{"formula": "Hf2Si3C5", "sg": "P3m1, trigonal", "case": "P_C (site 5 of 5), 1 in 15", "xc": "DFT (r2SCAN)", "net spin moment of the cell [μB]": 0.997, "largest spin moment on one atom [μB]": 0.069}
{"formula": "ordered Sn0.5Si0.5O2", "sg": "I-4, tetragonal", "case": "Sb_Si, 1 in 5", "xc": "DFT (r2SCAN)", "net spin moment of the cell [μB]": 1, "largest spin moment on one atom [μB]": 0.106}
{"formula": "α-trigermanium tetranitride", "case": "Vac_N^0 (site 3 of 4), 28-atom cell", "xc": "DFT (PBE)", "remark": "doubtful: the moment doesn't fit the electron count, so bands are partly filled on this k-mesh", "net spin moment of the cell [μB]": 0.551, "largest spin moment on one atom [μB]": 0.069}
{"formula": "titanium(IV) oxide", "sg": "P6422, hexagonal", "case": "F_O, 16.7% F", "xc": "SCAN", "net spin moment of the cell [μB]": 1, "largest spin moment on one atom [μB]": 0.450}
{"formula": "elemental sulfur", "sg": "P3221, trigonal", "case": "Sb_S, 1 in 27", "xc": "DFT (PBE)", "net spin moment of the cell [μB]": 0.999, "largest spin moment on one atom [μB]": 0.311}
{"formula": "In2CuO4", "sg": "Fd-3m, cubic", "case": "In_i^0, 28-atom cell", "xc": "DFT-LDA", "net spin moment of the cell [μB]": 0.901, "largest spin moment on one atom [μB]": 0.339}
{"formula": "ZrHf2Se6", "sg": "P-3m1, trigonal", "case": "Vac_Hf^0, 36-atom cell", "xc": "PBE+D3(BJ)", "remark": "doubtful: the moment doesn't fit the electron count, so bands are partly filled on this k-mesh", "net spin moment of the cell [μB]": 1.751, "largest spin moment on one atom [μB]": 0.185}
{"formula": "ordered Cd0.125Zn0.875S", "sg": "P3m1, trigonal", "case": "P_S (site 3 of 8), 12.5% P", "xc": "PW91+U", "remark": "doubtful", "net spin moment of the cell [μB]": 0.094, "largest spin moment on one atom [μB]": 0.036}